{"compound": "Al₃AsSb₂", "space_group": "I4̄m2", "method": "PET-OMAD-S (machine-learned potential)", "lowest optical phonon at the zone centre (negative if imaginary) [cm⁻¹]": 60.94}
{"compound": "W₂Mo₂S₃Te₅", "space_group": "Pm", "system": "+0.75% uniaxial strain along [100]", "method": "r²SCAN+D3(BJ)", "mean electron mass [electron masses]": 0.65}
{"compound": "Ba₂PbSnO₆", "space_group": "P4/mmm", "system": "+0.5% biaxial strain in the (001) plane", "method": "DFT (r2SCAN)", "calculated band gap [eV]": 0.00}
{"compound": "Fe₃Co₄Ni₂Ge₃", "space_group": "P3̄m1", "method": "PET-OMat-S (machine-learned potential)", "lowest optical phonon at the zone centre (negative if imaginary) [cm⁻¹]": 57.48}
{"compound": "La2TiBiO6", "space_group": "R3", "system": "at 4 GPa", "method": "hybrid DFT (HSE06)", "remark": "doubtful: the step to a band edge, which was taken from another method's bands, may not hold here", "calculated band gap [eV]": 0.91}
{"compound": "W₇Mo", "space_group": "C2/m", "system": "+2.4% biaxial strain in the (001) plane", "method": "PET-OMAD-S (machine-learned potential)", "energy relative to the unstrained cell [meV/atom]": 24.47, "mean in-plane stress, positive in tension [GPa]": 10.27}
{"compound": "SnGeS₂Te₂", "space_group": "Pm", "system": "at 3 GPa", "method": "r²SCAN+D3(BJ)", "remark": "doubtful: it relaxed to a cell whose proportions differ from the given one's by over 8%", "density of states within about 0.2 eV of the Fermi level [states/eV per atom]": 0.428}
{"compound": "AuLiGa", "space_group": "F4̄3m", "method": "DFT-PBEsol", "remark": "without LO-TO splitting", "top optical phonon [cm⁻¹]": 333}